| Compound | System | Functional | Remark | Result |
|---|---|---|---|---|
| CaTiO3 (perovskite, 8 f.u. cell, 6 Nd in place of Ca, 6 Al in place of Ti) | disorder modeled by one quasirandom supercell at zero stress | DFT-LDA | not checked against measurements | energy of formation from the perovskites, 0.25 CaTiO3 + 0.75 NdAlO3 55.2 meV per formula unit |
| (0001)-oriented α-Al2O3 with its surface hydroxylated to 15.3 bridging OH per nm² | C atom (in C4H10AlO4; bonded to 3 H and O) of the adsorbed product of the step O-AlMe(OiPr)* + O3 → O-Al(OiPr)(OOOMe)* (earlier: AlMe2(OiPr) monomer binds at O-H and loses Me as CH4), coverage 0.73 × 10¹⁴ cm⁻² | r2SCAN+rVV10 | the product may have lower forms | r(C-H) 1.09 Å; r(C-O) 1.42 Å; height above the topmost non-hydrogen atom of the adsorbate-free surface 3.9 Å |
| the aqueous cleavage of the Ge-Ge bond of Ge(OH)2F-GeH3 (a cluster model of germanium) by OH⁻ | 3 further explicit waters, etchant at 1 mol/L, associative path | PBE0-D3(BJ)/SMD//B3LYP-D4 | this method missed its lab check; the change with temperature is unreliable; ωB97M-V's barriers for Ge and SiGe are far above those from measured etch rates | base-10 logarithm of the per-bond Eyring rate in s⁻¹ at 80 °C and an etchant concentration of 1 mol L⁻¹ 0.3 |
| gas-phase dissociative ionization e⁻ + PdCpF → PdF + Cp⁺ + 2 e⁻ | - | CCSD(T)//ωB97X-D3(BJ) | not checked against measurements; a ground state's spin is unsure | thermodynamic threshold (T = 0 K) 10.85 eV |